First-principles data

When NiAs-type nickel(II) telluride is calculated with r²SCAN (remark: the magnetic order is undecided), the max. atomic moment is 0.46 μB, the saturation magnetization is 0.00 T, the unsigned degree of spin polarisation at E_F is 0.00 % and the energy by which FM order is favored over the best competing order is -2 meV per magnetic atom. When RuI3 (ruthenium(III) iodide) [Pmmn, orthorhombic] is calculated with r2SCAN+rVV10 with independent particles and HSE06's gap, at long wavelengths, the long-wavelength birefringence in the independent-particle approximation is 0.371 and the n(0) (IPA) is 2.92. When Ca3HfSn2N6 [P-3m1] is calculated with HSE06, the minimum direct CB1–CB2 splitting near the CBM (HSE06, up to 5 eV) is 1.77 eV and the limited electron density-of-states effective mass (HSE06) is 1.22 m0. When NiPt3O6 [Pbam, orthorhombic] is calculated with r2SCAN+U, the theoretical bandgap is 0.54 eV. When Np3O8 (trineptunium octoxide) [Pm, monoclinic] is calculated with r²SCAN, the density is 8.44 g/cm³, the formation energy with respect to competing phases is 58 meV per atom and the atomisation energy per atom is 6.39 eV per atom. When Gd6WO12 [R-3, rhombohedral] is calculated with HSE06, on the structure from r2SCAN, the high-frequency dielectric constant ε_∞ is 4.14. When GeOF2 [Pna2_1, orthorhombic] is calculated with r²SCAN, the shear modulus G is 4 GPa and the Young's modulus E is 12 GPa. We ran r²SCAN on GaSbO4 (gallium antimonate) [Cmmm, orthorhombic] (temperature: 300) and found that its lattice thermal conductivity along the most conductive direction at 300 K (BTE, r2SCAN) is 44.54 W/m-K, its isotropic average of the lattice thermal conductivity tensor at 300 K without isotopic disorder (phonon Boltzmann equation, r2SCAN meta-GGA) is 33.48 W/m-K, its four-phonon contribution to the total scattering rate of heat-carrying phonons at 300 K (BTE, r2SCAN) is 4.2 %, its phonon mean-free-path at a normalised accumulated thermal conductivity of 0.5 at 300 K (Peierls–Boltzmann equation, r²SCAN) is 60.4 nm, its r2SCAN phonon thermal conductivity in the a direction at 300 K from Boltzmann transport theory is 18.82 W/m-K and its phonon thermal conductivity along b at 300 K from r²SCAN Boltzmann transport calculations is 35.80 W/m-K. We ran linear response in r2SCAN on Ti4VC5 [C2/m, monoclinic] and found that its electron-phonon mass enhancement parameter λ is 0.40. We ran AMSET without the carriers' screening of phonons (r2SCAN's bands fitted to HSE06's, with spin-orbit coupling) on ordered RbGa0.5Al0.5Sn2 [Cc, monoclinic] (temperature: 600, bands: hse06, carriers: holes, doping: 19) and found that its best-to-worst-axis S²σ ratio at 600 K from AMSET, at the hole concentration that maximises the best-axis S²σ is 4.5. We ran r2SCAN, from the optical spectrum on Ta2Zn3Al14Ge [P4/nmm, tetragonal] and found that its ħω_p (Drude) is 5.11 eV. We ran r2SCAN+rVV10 on a (01-15)-oriented surface of AuInO2 [R-3m, rhombohedral] and found that its surface energy γ is 1.22 J/m². When a (001)-oriented surface of LiMgMn2GeAs [P4/nmm, tetragonal] is calculated with r²SCAN, the surface energy γ is 0.51 J/m². When AlSb (aluminum antimonide) [P6_3mc, hexagonal] is calculated with HSE06, the theoretical bandgap is 1.72 eV. In experiments on AlSb (cubic, F-43m), the band gap is 1.62 eV (298 K). We ran r²SCAN on HBO2 (metaboric acid) [P1, triclinic] and found that its maximum electromechanical coupling coefficient k_t² is 20.0 %, its piezoelectric charge coefficient d_33 along the direction of its maximum is 11.3 pC/N, its piezoelectric coefficient e_33 along the direction of its maximum is 1.75 C/m², its largest thin-film transverse piezoelectric coefficient e31,f is 1.32 C/m², its highest longitudinal piezoelectric g constant is 152.1 mV m/N and its (e31,f²/ε)_max is 30.5 GPa. We ran r²SCAN on a (100)-oriented surface of ZnGa2GeP4 [I-4, tetragonal] and found that its surface energy γ is 1.04 J/m².